First-principles data

Task: estimate the HSE06@PBE result for SnGe2Si3N8 (Pm, no. 6) (uniaxial strain ∥ [001]: -1%).
Answer: theoretical smallest direct gap 3.868 eV

Q: What does DFT-PBE give for AuIn (P3m1) (-2% biaxial strain in the (0001) plane)?
A: The volume is 22.7 Å³/atom.

Q: What does RPBE+SOC give for a 2D form of SnTaTe4 (under an in-plane biaxial strain of +2%)?
A: The work function is 4.86 eV.

Q: What does vdW-DF-cx give for 1T-PtSe2 (P-3m1) (+1.2% uniaxial strain along [1-100])?
A: The density of states within about 0.2 eV of the Fermi level is 0.245 states/eV per atom.